Computed values

We ran LDA on the (11-20) face of trigonal In3NAs2 (P3m1, no. 156) (6.0 Å thick) and found that its γ_surf is 0.56 J m-2.